Simulation summary

At the rVV10 level, TaNbS₃Te (space group P3m1, no. 156) (remark: without LO-TO splitting) shows a highest Γ-point phonon frequency of 361 1/cm.
At the PET-MAD-S 1.6 (machine-learned potential) level, Ba2LaTaO6 (space group C2/m) shows a lowest zone-center optical phonon frequency (negative if imaginary) of 50.93 1/cm.
According to r²SCAN+D3(BJ), B₂PAs (space group I4̄2d, no. 122) (ε_[110] = -3%, uniaxial) (remark: without LO-TO splitting) has a highest Γ-point phonon frequency of 825 1/cm.
At the DFT-HSE06 level, SnCaC₄N₄S₄ (space group C2, no. 5) shows a computed electronic band gap of 3.59 eV.
According to SevenNet-l3i5 (machine-learned potential), ZnMg₅Se (space group P4/mmm, no. 123) has an elastic modulus C44 of 11.45 GPa, a Poisson's ratio (Voigt–Reuss–Hill average) of 0.372, a longitudinal wave velocity of the polycrystalline aggregate of 4.627 km/s, a vt (polycrystal) of 2.091 km/s and a Debye temperature ΘD from the average sound velocity of 252.9 K.
According to DFT-PBEsol, WCrV (space group I4mm, no. 107) has a Debye temperature ΘD from the average sound velocity of 430.4 K.
According to SOGGA, PtRuSc₂ (space group P4/mmm, no. 123) (biaxial ε∥ = +1%, (100) plane) has an elastic strain energy of 3.026 meV atom⁻¹ and an avg. in-plane stress (+ = tension) of 3.055 GPa.
At the DFT (LDA) level, As₂Te₂Se (space group P2₁/m, no. 11) shows a lowest zone-center optical phonon frequency (negative if imaginary) of 32.22 1/cm.
At the MS1 level, VP₄ (vanadium tetraphosphide) (space group C2/c, no. 15) (biaxial ε∥ = -1.6%, (100) plane) shows a density of electronic states g(E) within roughly 0.2 eV on either side of the Fermi level of 0.440 states/eV per atom.
At the SG4 level, GaPt₆Sb (space group Fm3̄m, no. 225) shows a density of electronic states g(E) within roughly 0.2 eV on either side of the Fermi level of 0.428 states/eV per atom, a G_Hill of 66.37 GPa, a Young's modulus (Voigt–Reuss–Hill average) of 182.4 GPa, an elastic modulus C11 of 308.9 GPa, an elastic modulus C12 of 208.2 GPa and an elastic modulus C44 of 79.84 GPa.
At the HSE12 level, TlNaTeBr4Cl2 (space group C2) shows a bulk modulus of 11 GPa.
According to r²SCAN+rVV10, NiO₂F₂ (space group P1̄, no. 2) (ε_[010] = +1.2%, uniaxial) has a longest F bond length in the first coordination shell of 1.952 angstrom and an average lateral strain of -0.296 %.